Calculated properties

crystal  symmetry  system  theory  remark  total magnetization of the cell [μ_B]  largest on-site spin moment [μ_B]
sinoite (Si2N2O)  -  Sb dopant on an O site, 8.33% Sb doping  TM  -  1  0.335
Fr2AsOF5  I4mm  neutral Fr vacancy, 36-site supercell  optB88-vdW  doubtful: the moment doesn't fit the electron count, so bands are partly filled on this k-mesh  0.667  0.236
TeO3  R-3c  Rh substituting for Te, 1 in 8  DFT-PBEsol  -  3  1.028
hexagonal YGaO3  P63cm  Pb substituting for Ga, 1 in 6  DFT (r2SCAN)  -  1  0.210
rhombohedral TaBiBa2O6  -  W dopant on a Ta site, substituted fraction x = 1/4  DFT-PBEsol  -  0.998  0.572
InSb  P3m1  Mn substituting for In, 1 in 18  DFT-PBEsol  doubtful: the moment doesn't fit the electron count, so bands are partly filled on this k-mesh  4.426  3.947
AgCaAsO4  I-4  K dopant on a Ca site, substituted fraction x = 1/4  EV93  -  0.999  0.409
Zn2Si2As3Sb  C2  Sn dopant on a Sb site, substituted fraction x = 1/4  mBJ  doubtful  0.104  0.032